Simulation summary

Zn2B2O5 in P-1, no spin; DFT (r2SCAN); V/N 9.6 Å³/atom
YIrPtSi2 in P4/nmm; DFT (r2SCAN); theoretical density 10.54 g cm⁻³; decomposition energy ΔEd (compound minus competing phases) -27 meV/atom; cohesive energy (E_coh) 6.45 eV atom⁻¹; N(EF) 0.28 per eV per atom
GaCH3Cl2 in C2/m; r2SCAN+D4; V/N 16.6 Å³/atom
NaTlIn in P6_3mc; DFT (r2SCAN); V/N 27.5 Å³/atom